Relaxed structures from a DFT study of P on Si's site at the Si core of the Frank partial of vacancy type in SiC (P63mc)

They can include metastable forms and reference structures, such as a clean host or a free molecule. Learned potentials proposed many of the starting structures, and made any amorphous part.

The defect in the dipole's cell (C360PSi359, charge +1), relaxed in r2SCAN:
720
Lattice="15.9459 -19.0004 0.0069 16.0182 19.0004 0.1043 0 0 12.3107" pbc="T T T"
Si 19.471 -8.437 0.049
C 21.252 -8.996 0.051
Si 24.796 -8.053 0.064
C 14.196 -6.488 0.05
C 19.482 -6.548 0.071
Si 15.981 -5.93 0.069
Si 21.234 -5.872 0.077
C 16.032 -4.06 0.105
C 21.261 -4.003 0.089
C 10.71 -3.706 0.067
Si 17.794 -3.439 0.111
Si 12.549 -3.335 0.104
Si 22.986 -3.32 0.075
Si 21.357 -0.915 0.15
C 8.99 2.864 0.12
Si 21.25 3.991 0.148
C 10.69 5.604 0.117
Si 7.117 5.743 0.067
C 16.012 5.93 0.124
C 21.278 5.85 0.106
Si 12.459 6.373 0.12
Si 17.771 6.572 0.116
C 7.126 7.652 0.065
C 12.468 8.253 0.097
C 17.768 8.464 0.091
Si 10.66 8.675 0.087
Si 15.992 9.078 0.091
C 10.661 10.561 0.065
C 17.876 -1.566 0.151
C 12.694 -1.51 0.188
Si 10.982 -0.87 0.237
Si 16.134 -0.935 0.162
C 16.129 0.93 0.194
Si 14.392 1.55 0.209
Si 19.542 1.55 0.223
C 14.297 3.41 0.164
C 19.496 3.42 0.157
Si 10.735 3.744 0.155
Si 16.034 4.057 0.154
C 11.046 0.918 0.295
C 21.284 0.911 0.304
Si 9.225 1.023 0.399
Si 6.356 0.231 1.222
C 4.491 -0.356 1.344
C 25.262 0.46 1.349
C 7.998 -3.315 1.406
C 2.624 -2.9 1.443
Si 4.456 -2.304 1.417
Si 0.791 0.326 1.423
C 16.782 -16.752 1.468
C 18.617 -14.2 1.519
C 13.233 -14.037 1.499
Si 15.032 -13.487 1.512
Si 20.406 -13.52 1.547
C 15.041 -11.57 1.542
C 9.73 -11.098 1.518
Si 13.285 -10.821 1.536
C 7.944 -8.385 1.5
Si 11.513 -8.145 1.538
C 6.163 -5.672 1.476
Si 7.969 -5.222 1.461
Si 24.228 -1.095 1.55
C 30.89 -0.305 1.536
Si 27.19 0.537 1.482
C 6.349 2.285 1.479
Si 2.665 2.878 1.468
Si 14.967 16.758 1.549
C 20.401 -11.589 1.573
Si 18.606 -10.998 1.561
C 18.598 -9.097 1.581
C 13.265 -8.93 1.554
C 23.923 -8.75 1.601
Si 16.828 -8.458 1.577
Si 22.115 -8.311 1.597
C 16.845 -6.568 1.604
C 22.116 -6.441 1.611
C 11.519 -6.264 1.556
Si 18.609 -5.94 1.614
Si 13.339 -5.831 1.592
Si 23.86 -5.721 1.606
C 18.65 -4.066 1.641
C 13.399 -3.982 1.639
C 23.84 -3.898 1.601
Si 20.397 -3.407 1.643
Si 9.817 -3.01 1.61
Si 25.476 -2.974 1.597
C 29.088 -2.931 1.556
C 27.367 2.521 1.562
Si 29.19 3.029 1.575
Si 8.039 3.305 1.632
Si 23.878 3.801 1.577
C 8.029 5.217 1.618
C 23.934 5.646 1.587
Si 25.755 6.006 1.601
Si 9.777 6.094 1.647
Si 20.416 6.51 1.643
C 9.796 7.98 1.629
Si 7.981 8.368 1.606
C 15.122 8.424 1.634
C 20.418 8.392 1.621
Si 23.994 8.726 1.608
Si 13.329 8.94 1.632
Si 18.655 9.078 1.625
C 13.316 10.845 1.607
C 18.64 10.977 1.606
Si 11.508 11.296 1.6
Si 22.201 11.418 1.602
Si 16.857 11.634 1.604
C 11.488 13.225 1.582
C 16.837 13.557 1.582
Si 13.214 14.089 1.577
Si 18.637 14.175 1.575
Si 15.182 -3.418 1.65
C 15.28 -1.554 1.699
C 20.497 -1.547 1.682
Si 13.552 -0.915 1.725
Si 18.733 -0.938 1.694
Si 16.961 1.562 1.733
C 11.682 3.321 1.706
C 16.899 3.438 1.697
C 22.095 3.358 1.69
Si 13.412 3.989 1.698
Si 18.643 4.056 1.692
C 13.373 5.841 1.664
C 18.643 5.931 1.658
Si 15.126 6.536 1.659
C 9.951 -1.179 1.805
C 13.572 0.927 1.758
C 18.701 0.926 1.752
Si 11.831 1.506 1.809
Si 22.169 1.515 1.884
C 8.765 -0.068 2.047
C 7.282 -0.558 2.611
Si 24.48 1.28 2.835
Si 7.18 -2.508 2.9
Si 3.566 0.306 2.916
C 14.04 -16.691 3.003
Si 15.875 -16.096 3.012
C 15.913 -14.172 3.046
Si 12.383 -13.295 3.043
Si 8.846 -7.846 3.04
C 8.832 -5.947 3.018
Si 5.311 -4.946 3.007
C 5.343 -3.002 2.966
C 1.716 -0.324 2.952
C 28.058 -0.268 3.039
C 3.586 2.237 2.998
Si 5.405 2.907 3.026
Si 17.713 -13.556 3.061
C 17.716 -11.637 3.093
C 12.383 -11.383 3.07
Si 15.942 -10.969 3.087
Si 21.263 -10.889 3.122
Si 10.637 -10.566 3.06
C 15.935 -9.074 3.108
C 21.251 -8.999 3.13
C 10.599 -8.676 3.07
Si 14.177 -8.365 3.101
Si 19.471 -8.438 3.127
Si 24.797 -8.046 3.142
C 14.196 -6.488 3.128
C 19.48 -6.549 3.15
C 24.798 -6.172 3.139
Si 15.981 -5.93 3.146
Si 10.661 -5.57 3.095
Si 26.516 -5.271 3.135
C 10.71 -3.706 3.145
Si 22.985 -3.319 3.142
C 26.49 -3.338 3.118
Si 28.154 -2.326 3.099
C 23.155 -1.423 3.111
Si 29.962 0.36 3.072
C 24.7 3.095 3.094
Si 26.546 3.329 3.111
C 5.382 4.871 3.079
C 26.602 5.248 3.135
Si 7.117 5.743 3.144
Si 23.075 6.332 3.139
C 7.126 7.652 3.143
C 23.077 8.205 3.145
C 10.662 10.565 3.142
C 21.303 10.848 3.143
C 15.972 10.984 3.146
Si 14.173 11.553 3.142
Si 19.537 11.588 3.141
C 14.14 13.498 3.121
C 19.525 13.509 3.119
Si 15.925 14.189 3.116
C 15.893 16.119 3.093
Si 17.724 16.752 3.082
Si 21.232 -5.871 3.154
C 16.033 -4.06 3.182
C 21.252 -4.003 3.173
Si 17.795 -3.439 3.188
Si 12.55 -3.335 3.182
C 17.877 -1.566 3.228
Si 16.135 -0.935 3.239
Si 21.357 -0.914 3.23
C 8.99 2.864 3.197
C 14.297 3.41 3.241
C 19.495 3.421 3.235
Si 10.735 3.744 3.233
Si 21.25 3.992 3.225
Si 16.034 4.057 3.232
C 10.69 5.604 3.195
C 16.012 5.931 3.202
C 21.277 5.851 3.184
Si 12.458 6.373 3.198
Si 17.771 6.572 3.193
C 12.468 8.254 3.175
C 17.768 8.465 3.168
Si 10.66 8.679 3.164
Si 21.321 8.958 3.156
Si 15.991 9.079 3.169
C 12.694 -1.51 3.265
Si 10.982 -0.87 3.314
C 16.13 0.93 3.272
Si 14.392 1.55 3.286
Si 19.54 1.552 3.301
C 11.046 0.918 3.373
C 21.279 0.914 3.382
Si 9.225 1.023 3.477
Si 6.355 0.231 4.3
C 4.491 -0.357 4.421
C 25.259 0.46 4.423
C 16.782 -16.752 4.545
Si 7.969 -5.222 4.539
C 7.998 -3.315 4.483
C 2.621 -2.9 4.52
Si 4.454 -2.305 4.494
Si 0.789 0.326 4.501
Si 2.665 2.878 4.545
C 18.617 -14.201 4.597
C 13.233 -14.037 4.577
Si 15.032 -13.487 4.59
Si 20.406 -13.52 4.625
C 15.041 -11.569 4.62
C 9.731 -11.097 4.595
Si 18.606 -10.998 4.639
Si 13.285 -10.821 4.613
C 13.265 -8.929 4.632
C 7.944 -8.385 4.578
Si 11.513 -8.145 4.616
C 11.519 -6.264 4.634
C 6.163 -5.672 4.553
C 29.101 -2.93 4.643
Si 24.228 -1.1 4.618
C 30.89 -0.305 4.613
Si 27.187 0.536 4.556
C 6.349 2.285 4.556
C 27.366 2.521 4.639
Si 14.967 16.758 4.631
C 20.4 -11.589 4.652
C 18.597 -9.098 4.659
C 23.923 -8.749 4.678
Si 16.828 -8.458 4.655
Si 22.116 -8.311 4.674
C 16.844 -6.568 4.682
C 22.116 -6.44 4.688
Si 18.607 -5.939 4.692
Si 13.339 -5.831 4.669
Si 23.862 -5.716 4.679
C 18.647 -4.066 4.721
C 13.4 -3.982 4.716
C 23.844 -3.894 4.676
Si 15.184 -3.418 4.728
Si 20.393 -3.407 4.72
Si 9.817 -3.01 4.687
Si 25.492 -2.976 4.67
Si 29.189 3.029 4.652
Si 8.039 3.306 4.71
Si 23.878 3.804 4.655
C 8.029 5.217 4.696
C 23.934 5.648 4.666
C 13.373 5.841 4.741
C 18.642 5.932 4.736
Si 25.755 6.007 4.678
Si 9.777 6.095 4.725
Si 15.126 6.536 4.736
Si 20.416 6.51 4.721
C 9.797 7.981 4.706
Si 7.981 8.37 4.683
C 15.123 8.424 4.712
C 20.418 8.392 4.699
Si 23.994 8.726 4.686
Si 13.329 8.94 4.709
Si 18.655 9.079 4.703
C 13.317 10.843 4.685
C 18.639 10.978 4.684
Si 11.51 11.297 4.679
Si 22.201 11.418 4.679
Si 16.856 11.635 4.681
C 11.491 13.217 4.667
C 16.835 13.558 4.66
Si 13.214 14.09 4.658
Si 18.636 14.175 4.653
C 15.281 -1.554 4.776
C 20.492 -1.547 4.762
Si 13.552 -0.915 4.803
Si 18.731 -0.937 4.772
C 13.572 0.927 4.835
C 18.699 0.927 4.83
Si 16.96 1.562 4.81
C 11.682 3.321 4.784
C 16.898 3.439 4.774
C 22.094 3.359 4.768
Si 13.412 3.989 4.775
Si 18.643 4.057 4.769
C 9.951 -1.179 4.882
Si 11.831 1.506 4.886
Si 22.167 1.516 4.96
C 8.765 -0.068 5.124
C 7.282 -0.558 5.688
Si 24.478 1.28 5.906
C 5.343 -3.002 6.044
Si 7.179 -2.508 5.977
C 1.716 -0.324 6.03
Si 3.566 0.306 5.993
C 14.04 -16.691 6.081
Si 15.875 -16.096 6.09
C 15.913 -14.172 6.124
Si 17.713 -13.556 6.139
Si 12.383 -13.295 6.121
C 12.383 -11.383 6.148
Si 10.637 -10.566 6.138
C 10.599 -8.676 6.148
Si 8.846 -7.846 6.117
C 8.832 -5.947 6.096
Si 5.311 -4.946 6.084
C 28.058 -0.268 6.117
Si 29.962 0.36 6.149
C 3.586 2.237 6.076
Si 5.405 2.907 6.104
C 17.716 -11.637 6.171
Si 15.942 -10.969 6.164
Si 21.263 -10.889 6.199
C 15.935 -9.074 6.186
C 21.251 -8.999 6.207
Si 14.177 -8.366 6.179
Si 19.471 -8.438 6.204
Si 24.797 -8.046 6.218
C 14.196 -6.488 6.206
C 19.48 -6.549 6.228
C 24.798 -6.172 6.216
Si 15.981 -5.93 6.224
Si 21.232 -5.871 6.229
Si 10.661 -5.57 6.173
Si 26.516 -5.271 6.212
C 10.71 -3.706 6.223
Si 22.985 -3.319 6.209
C 26.489 -3.338 6.216
Si 28.154 -2.326 6.178
C 23.154 -1.423 6.189
C 24.7 3.094 6.172
Si 26.545 3.328 6.188
C 5.383 4.871 6.157
C 26.602 5.248 6.213
Si 7.117 5.743 6.222
Si 23.075 6.331 6.217
C 7.126 7.652 6.22
C 23.077 8.205 6.223
C 17.768 8.465 6.246
Si 10.66 8.679 6.243
Si 21.321 8.958 6.233
Si 15.991 9.079 6.246
C 10.662 10.565 6.221
C 21.303 10.848 6.221
C 15.972 10.983 6.224
Si 14.173 11.553 6.22
Si 19.537 11.588 6.218
C 14.14 13.498 6.202
C 19.525 13.508 6.196
Si 15.925 14.189 6.196
C 15.893 16.119 6.175
Si 17.724 16.752 6.162
C 16.033 -4.06 6.262
C 21.252 -4.003 6.25
Si 17.795 -3.439 6.267
Si 12.55 -3.335 6.26
C 17.877 -1.566 6.307
C 12.694 -1.51 6.343
Si 16.134 -0.935 6.318
Si 21.356 -0.914 6.305
C 16.129 0.93 6.35
C 8.99 2.864 6.275
C 14.297 3.41 6.319
C 19.495 3.421 6.313
Si 10.736 3.744 6.31
Si 21.25 3.992 6.302
Si 16.034 4.057 6.309
C 10.69 5.604 6.272
C 16.012 5.931 6.279
C 21.277 5.851 6.262
Si 12.458 6.373 6.275
Si 17.771 6.572 6.271
C 12.468 8.254 6.252
Si 10.982 -0.87 6.392
Si 14.392 1.55 6.364
Si 19.539 1.552 6.378
C 11.046 0.918 6.45
C 21.277 0.914 6.459
Si 9.225 1.023 6.554
Si 6.356 0.231 7.377
C 4.491 -0.356 7.499
C 25.262 0.46 7.499
C 16.782 -16.752 7.623
C 6.163 -5.672 7.631
Si 7.969 -5.221 7.616
C 7.998 -3.315 7.561
C 2.624 -2.9 7.598
Si 4.456 -2.304 7.572
Si 0.791 0.326 7.578
Si 27.189 0.537 7.63
C 6.349 2.285 7.634
Si 2.665 2.878 7.623
C 18.617 -14.2 7.674
C 13.233 -14.037 7.655
Si 15.032 -13.487 7.667
Si 20.406 -13.52 7.703
C 15.041 -11.57 7.697
C 20.401 -11.589 7.73
C 9.73 -11.098 7.673
Si 18.606 -10.998 7.717
Si 13.285 -10.821 7.691
C 18.598 -9.097 7.737
C 13.265 -8.93 7.71
Si 16.828 -8.458 7.732
C 7.944 -8.385 7.656
Si 11.513 -8.145 7.694
C 11.519 -6.264 7.712
Si 13.339 -5.831 7.747
Si 25.476 -2.974 7.743
C 29.088 -2.931 7.73
Si 24.228 -1.095 7.687
C 30.89 -0.305 7.691
C 27.366 2.52 7.717
Si 29.189 3.029 7.728
Si 23.879 3.799 7.734
C 23.934 5.644 7.745
C 16.837 13.557 7.737
Si 13.214 14.089 7.739
Si 18.637 14.175 7.73
Si 14.967 16.758 7.712
C 23.923 -8.75 7.755
Si 22.115 -8.311 7.75
C 16.845 -6.568 7.76
C 22.116 -6.441 7.765
Si 18.608 -5.94 7.77
Si 23.86 -5.72 7.752
C 18.65 -4.066 7.801
C 13.399 -3.982 7.794
C 23.839 -3.897 7.751
Si 15.183 -3.418 7.806
Si 20.396 -3.407 7.797
Si 9.817 -3.01 7.765
C 20.496 -1.547 7.841
Si 8.039 3.305 7.788
C 22.095 3.357 7.846
Si 18.643 4.056 7.847
C 8.029 5.217 7.774
C 13.373 5.841 7.819
C 18.642 5.932 7.814
Si 25.755 6.005 7.756
Si 9.777 6.094 7.802
Si 15.126 6.536 7.814
Si 20.416 6.51 7.799
C 9.796 7.98 7.784
Si 7.981 8.368 7.76
C 15.122 8.424 7.79
C 20.418 8.392 7.777
Si 23.994 8.726 7.763
Si 13.329 8.94 7.787
Si 18.655 9.078 7.78
C 13.316 10.844 7.763
C 18.64 10.977 7.761
Si 11.508 11.296 7.759
Si 22.201 11.418 7.757
Si 16.857 11.634 7.759
C 11.488 13.225 7.752
C 15.28 -1.554 7.854
Si 13.552 -0.915 7.88
Si 18.732 -0.938 7.85
C 13.572 0.927 7.913
C 18.699 0.926 7.907
Si 16.96 1.562 7.888
C 11.682 3.321 7.861
C 16.899 3.438 7.852
Si 13.412 3.989 7.853
C 9.951 -1.179 7.96
Si 11.831 1.506 7.964
Si 22.165 1.514 8.035
C 8.765 -0.068 8.202
C 7.282 -0.558 8.766
Si 24.48 1.271 8.983
C 5.344 -3.002 9.121
Si 7.18 -2.508 9.055
C 1.717 -0.324 9.108
Si 3.567 0.306 9.071
C 14.041 -16.69 9.159
Si 15.876 -16.096 9.167
C 15.913 -14.172 9.201
Si 17.713 -13.556 9.217
Si 12.382 -13.296 9.198
C 17.716 -11.637 9.248
C 12.382 -11.384 9.225
Si 15.941 -10.969 9.242
Si 10.637 -10.567 9.215
C 10.599 -8.676 9.226
Si 8.846 -7.846 9.195
C 8.832 -5.947 9.173
Si 5.312 -4.946 9.162
C 28.06 -0.266 9.196
Si 29.968 0.362 9.227
C 3.586 2.237 9.154
Si 5.405 2.907 9.181
C 5.383 4.871 9.235
Si 17.727 16.752 9.238
Si 21.263 -10.888 9.277
C 15.935 -9.074 9.264
C 21.252 -8.996 9.286
Si 14.177 -8.366 9.256
Si 19.471 -8.437 9.282
Si 24.796 -8.053 9.295
C 14.196 -6.488 9.283
C 19.482 -6.548 9.306
C 24.794 -6.176 9.293
Si 15.981 -5.93 9.302
Si 21.234 -5.872 9.306
Si 10.661 -5.57 9.25
Si 26.509 -5.292 9.298
C 16.032 -4.06 9.339
C 21.26 -4.003 9.334
C 10.71 -3.706 9.3
Si 17.794 -3.439 9.344
Si 12.549 -3.335 9.337
Si 22.985 -3.319 9.276
C 26.439 -3.327 9.336
Si 28.162 -2.307 9.267
C 23.165 -1.432 9.27
C 24.701 3.084 9.254
Si 26.546 3.326 9.266
C 26.601 5.245 9.29
C 10.69 5.604 9.35
Si 7.117 5.743 9.299
C 21.277 5.85 9.34
Si 23.075 6.331 9.294
Si 17.771 6.572 9.349
C 7.126 7.652 9.297
C 23.077 8.205 9.301
C 12.468 8.253 9.33
C 17.768 8.464 9.324
Si 10.66 8.675 9.32
Si 21.321 8.958 9.311
Si 15.992 9.078 9.324
C 10.661 10.561 9.299
C 21.303 10.848 9.298
C 15.973 10.983 9.302
Si 14.175 11.551 9.298
Si 19.538 11.588 9.296
C 14.144 13.496 9.279
C 19.526 13.508 9.274
Si 15.929 14.189 9.273
C 15.898 16.118 9.251
C 17.876 -1.566 9.385
C 12.694 -1.51 9.421
Si 16.134 -0.935 9.395
Si 21.353 -0.916 9.386
C 16.129 0.93 9.428
Si 14.392 1.55 9.442
C 8.99 2.864 9.353
C 14.297 3.41 9.397
C 19.496 3.42 9.39
Si 10.735 3.744 9.388
Si 21.25 3.991 9.38
Si 16.034 4.057 9.387
C 16.012 5.93 9.357
Si 12.459 6.372 9.353
Si 10.982 -0.87 9.469
C 11.046 0.918 9.528
C 21.279 0.911 9.536
Si 19.539 1.551 9.455
Si 9.225 1.023 9.632
Si 6.356 0.231 10.455
C 7.998 -3.315 10.639
Si 4.456 -2.304 10.649
C 4.491 -0.356 10.577
C 25.271 0.424 10.584
C 16.782 -16.752 10.701
C 13.232 -14.038 10.732
Si 15.031 -13.487 10.745
C 7.944 -8.385 10.734
C 6.163 -5.672 10.708
Si 7.969 -5.221 10.694
C 2.625 -2.9 10.676
Si 0.792 0.327 10.656
Si 27.196 0.535 10.713
C 6.349 2.285 10.712
Si 2.666 2.878 10.701
C 18.617 -14.2 10.752
Si 20.406 -13.52 10.78
C 15.041 -11.57 10.775
C 20.4 -11.589 10.807
C 9.73 -11.098 10.751
Si 18.606 -10.998 10.794
Si 13.285 -10.821 10.769
C 18.597 -9.097 10.814
C 13.265 -8.93 10.787
C 23.924 -8.75 10.834
Si 16.828 -8.458 10.81
Si 22.118 -8.309 10.829
Si 11.513 -8.145 10.771
C 16.844 -6.568 10.837
C 22.122 -6.431 10.844
C 11.519 -6.264 10.789
Si 18.608 -5.939 10.847
Si 13.339 -5.831 10.825
Si 23.871 -5.731 10.834
C 23.882 -3.88 10.83
Si 9.817 -3.01 10.843
P 25.458 -2.971 10.824
C 29.103 -2.929 10.798
Si 24.195 -1.088 10.774
C 30.892 -0.304 10.769
C 27.365 2.517 10.795
Si 29.189 3.028 10.807
Si 23.879 3.801 10.81
C 23.934 5.645 10.821
Si 25.754 6.005 10.834
Si 7.981 8.367 10.839
Si 23.994 8.726 10.841
C 13.319 10.841 10.841
C 18.64 10.977 10.839
Si 11.511 11.288 10.835
Si 22.201 11.418 10.835
Si 16.858 11.634 10.837
C 11.493 13.211 10.822
C 16.839 13.557 10.815
Si 13.218 14.086 10.813
Si 18.638 14.175 10.808
Si 14.976 16.759 10.786
C 18.648 -4.065 10.876
C 13.399 -3.982 10.872
Si 15.182 -3.418 10.883
Si 20.393 -3.407 10.876
C 15.28 -1.554 10.932
C 20.494 -1.547 10.918
Si 18.73 -0.937 10.928
Si 8.039 3.305 10.865
C 11.682 3.321 10.939
C 16.899 3.438 10.93
C 22.096 3.355 10.923
Si 13.412 3.989 10.931
Si 18.643 4.056 10.925
C 8.029 5.217 10.851
C 13.373 5.841 10.897
C 18.643 5.931 10.891
Si 9.777 6.093 10.88
Si 15.127 6.535 10.892
Si 20.416 6.51 10.876
C 9.796 7.98 10.862
C 15.123 8.423 10.868
C 20.418 8.392 10.854
Si 13.33 8.938 10.864
Si 18.655 9.078 10.858
C 9.951 -1.179 11.037
Si 13.552 -0.915 10.958
C 13.572 0.927 10.991
C 18.701 0.926 10.985
Si 11.831 1.506 11.042
Si 16.961 1.562 10.966
Si 22.166 1.513 11.112
C 8.765 -0.068 11.28
C 7.282 -0.558 11.844
Si 7.18 -2.508 12.133
Si 3.567 0.306 12.149
Si 24.489 1.271 12.071
C 14.041 -16.69 12.236
Si 15.876 -16.096 12.245
Si 5.312 -4.946 12.24
C 5.344 -3.002 12.199
C 1.717 -0.324 12.185
C 3.586 2.237 12.231
C 15.913 -14.172 12.279
Si 17.713 -13.556 12.294
Si 12.382 -13.296 12.276
C 17.716 -11.637 12.326
C 12.383 -11.384 12.303
Si 15.941 -10.97 12.319
Si 10.637 -10.567 12.293
C 15.935 -9.074 12.341
C 10.599 -8.676 12.303
Si 14.177 -8.366 12.334
Si 8.846 -7.846 12.273
C 8.832 -5.947 12.251
Si 10.661 -5.57 12.328
C 26.44 -3.326 12.307
Si 28.162 -2.307 12.32
C 23.169 -1.432 12.34
C 28.06 -0.266 12.272
Si 29.968 0.362 12.305
Si 5.405 2.907 12.259
C 24.7 3.087 12.324
Si 26.546 3.327 12.344
C 5.383 4.871 12.312
C 15.898 16.118 12.327
Si 17.727 16.752 12.316
Si 21.263 -10.888 12.354
C 24.795 -6.175 12.372
Si 26.509 -5.292 12.359
C 26.601 5.246 12.368
Si 23.075 6.331 12.372
C 23.077 8.205 12.378
Si 21.321 8.958 12.389
C 21.303 10.848 12.376
C 15.973 10.983 12.38
Si 14.175 11.551 12.375
Si 19.538 11.588 12.374
C 14.144 13.496 12.354
C 19.526 13.508 12.352
Si 15.929 14.189 12.35
